The reaction Si-O + NH3 → Si-NH2 + H-O of one molecule with one Si-O bond in Si2N2O glass (at one 1.63 Å bond picked for a low transition state, with the attacked Si bonded to 3 O and 1 N, and the leaving O to 2 Si at an angle of 120° to the bond) was studied in transition-state theory on r2SCAN+rVV10 (remark: not checked against measurements; a learned potential made the glass; the attacked bond doesn't fully break; no tunnelling or back reaction), where its log10 of the prefactor in s⁻¹ (including the zero-point term, 25 °C) equals 15.2, its log10 of the rate constant in s⁻¹ (once the molecule is beside the bond, 400 °C) equals 4.3, its log10 of the rate per bond in s⁻¹ (in equilibrium with the gas at 1 bar, 400 °C) equals 2.9, its log10 of the prefactor in s⁻¹ (including the zero-point term, 400 °C) equals 13.9, its log10 of the rate constant in s⁻¹ (once the molecule is beside the bond, 900 °C) equals 8.1 and its log10 of the rate per bond in s⁻¹ (in equilibrium with the gas at 1 bar, 900 °C) equals 3.8.
6.25 cat.% Y + 6.25 cat.% Sc co-doped tetragonal HfO2 (P42/nmc) with compensating O vacancies on 3.12% of O sites (stress-free, one quasi-random Hf28Y2Sc2O62 cell) was studied in GGA-PBEsol (remark: not checked against measurements; the tetragonal cell is distorted, and is tetragonal only on average), where its mean optical permittivity equals 5.05.